DFT results

## hexagonal Ti (P63/mmc, #194), N–vacancy complex, N adjacent to 6 Ti
r2SCAN meta-GGA results
energy quantum of the softest of the three localised nitrogen vibrations with the host held fixed: 65 meV
N LVM energy (middle of 3 modes, fixed host): 68 meV
highest N vibrational frequency ħω in the rigid-lattice approximation: 68 meV

## cubic Al (Fm-3m, #225), migration of the nitrogen interstitial, rate-limiting transition state for 3D diffusion, N adjacent to 4 Al
r2SCAN meta-GGA results
lower local-mode energy ħω_⊥ of nitrogen transverse to the path (frozen host): 57 meV
upper local-mode energy ħω_⊥ of nitrogen transverse to the path (frozen host): 83 meV

## Ni (Fm-3m), N migration by the interstitial mechanism, ferromagnetic, at the highest saddle for diffusion in three dimensions, N next to 4 Ni
RPBE results
lower local-mode energy ħω_⊥ of nitrogen transverse to the path (frozen host): 85 meV
upper local-mode energy ħω_⊥ of nitrogen transverse to the path (frozen host): 85 meV

## cubic Nb (Im-3m, #229), N–vacancy complex, N adjacent to 6 Nb
r2SCAN meta-GGA results
energy quantum of the softest of the three localised nitrogen vibrations with the host held fixed: 54 meV
N LVM energy (middle of 3 modes, fixed host): 57 meV
highest N vibrational frequency ħω in the rigid-lattice approximation: 78 meV